Computed values

Calculations on the reaction Ru(PhEt)(Et-chd·H)* + H2 → Ru(Et-chd·H)(H2)* + PhEt (with further changes of bonds) on a-HfO2 with 6.7 OH groups per nm² after chemisorption of Ru(PhEt)(Et-chd) at a surface O-H site to form O-Ru(PhEt)(Et-chd·H)* (1.19 nm² of surface per supercell) with r2SCAN+rVV10 (remark: not checked against measurements; one patch of a glass that a learned potential made; other bonds change too; the precursor's own reaction is doubtful) yield a reaction energy (from the separated reactants to the adsorbed products) of -0.09 eV, a reaction energy (from the separated reactants to the separated products) of 0.01 eV and a desorption energy of the gaseous product of 0.11 eV.
Calculations on the reaction [C2H5S]* + MoCl5 → Cl* + [C2H5S]MoCl4* at a full inhibitor layer of diethyl disulfide (bound by Et2S2 → 2 C2H5S*; 2.8 per nm²) on bare TiN(100) (1.78 nm² cell) with rev-vdW-DF2//r2SCAN+rVV10 (remark: not checked against measurements) yield a reaction energy (from the separated reactants to the adsorbed products) of -0.76 eV.
With optB88-vdW//r2SCAN+rVV10, we obtain for the reaction O-H* + SiH2I2 → O-SiHI2* + H2 at a full inhibitor layer of (dimethylamino)trimethylsilane (bound by SiMe3(NMe2) + H* → SiC3H9* + C2H7N; 2.8 per nm²), less one molecule per cell, on amorphous SiO2 surface with an OH density of 4.1 nm⁻² (1.45 nm² of surface per supercell) (remark: not checked against measurements; one patch of a glass that a learned potential made; the slab has a lower form) a reaction energy (from the separated reactants to the adsorbed products) of -0.92 eV and a reaction energy (from the separated reactants to the separated products) of -0.81 eV.
With r2SCAN+rVV10, we obtain for the reaction TiBr4 → TiBr4* (between the inhibitors) at a full inhibitor layer of butanethiol (bound by BuSH → C4H9S* + ½ H2; 5.7 per nm²), less one molecule per cell, on Ru (0001), bare (1.57 nm² of surface per supercell) (remark: not checked against measurements; the inhibitors move aside, over an unknown barrier) a reaction energy (from the separated reactants to the adsorbed products) of -1.83 eV.